Simulation summary

We ran HSEsol on TaMoW$_2$ (space group Fm$\bar{3}$m, #225) and found that its computed E$_g$ is 0.00 eV.

When CuGaI$_4$ (space group I$\bar{4}$, #82) (P = 1 GPa) is calculated with HSE06, the computed E$_g$ is 2.92 eV.